Computed values

With r²SCAN+rVV10, we obtain for an F atom (bonded to Ti of the surface; one of 2 alike) of reacted XeF2 (split into Xe (on Ti) and 2 × F (on Ti)) on bare C54-TiSi2(001) (coverage 0.64 per nm²) (remark: the thin slab distorts; the surface is metastable, as it has a lower form; other products may be lower) a bond length between adsorbate F and surface Ti of 1.79 angstrom and a z coordinate relative to the highest non-hydrogen atom of the slab without adsorbate of 2.0 angstrom.

With r²SCAN+rVV10, we obtain for an F atom (bonded to Ti, and to Ir of the surface; one of 2 alike) of intact adsorbed TiF4 on bare Ir(111) (coverage 0.98 per nm²) a bonded F–Ti distance of 1.97 angstrom, a bond length between adsorbate F and surface Ir of 2.12 angstrom and a z coordinate relative to the highest non-hydrogen atom of the slab without adsorbate of 2.2 angstrom.

Calculations on an F atom (bonded to Ti; accepting 2 H bonds from O; one of 2 alike) of intact adsorbed TiF4 on α-Al2O3 (0001) (hydroxylated, bridging OH: 15.3 nm⁻²) (surface concentration Γ = 0.73 nm⁻²) with r²SCAN+rVV10 yield a bonded F–Ti distance of 1.84 angstrom, a shortest H-bond length H···A (accepted from O) of 1.83 angstrom and a z coordinate relative to the highest non-hydrogen atom of the slab without adsorbate of 2.2 angstrom.

With r²SCAN+rVV10, we obtain for an F atom (bonded to Ti of the surface) of reacted hexafluorobutadiene (split into C4F5 (on Ti) and F (on Ti)) on bare TiN(100) (coverage 0.86 per nm²) (remark: other products may be lower) a bond length between adsorbate F and surface Ti of 1.81 angstrom and a z coordinate relative to the highest non-hydrogen atom of the slab without adsorbate of 1.9 angstrom.

With r²SCAN+rVV10, we obtain for an F atom (bonded to Ti; accepting an H bond from N; one of 2 alike) of intact adsorbed TiF4 on β-Si3N4(0001) with 6.0 NH2 and 6.0 NH per nm² (coverage 0.67 per nm²) a bonded F–Ti distance of 1.79 angstrom, a H···A hydrogen-bond length (accepted from N) of 2.17 angstrom and a z coordinate relative to the highest non-hydrogen atom of the slab without adsorbate of 2.2 angstrom.

With r²SCAN+rVV10, we obtain for an F atom (bonded to Ti) of intact adsorbed TiF4 on bare NiAl(110) (coverage 1.08 per nm²) a bonded F–Ti distance of 1.77 angstrom and a z coordinate relative to the highest non-hydrogen atom of the slab without adsorbate of 2.9 angstrom.